Calculated properties

GGA-PBEsol run on Fr3HCl2 (#164), Ba_Fr center (next to 3 Cl and 3 H), sublattice concentration 1/12 (remark: doubtful: the cell, or its vacuum, may be too small for this result) finished: substitution energy E_sub = 0.06 eV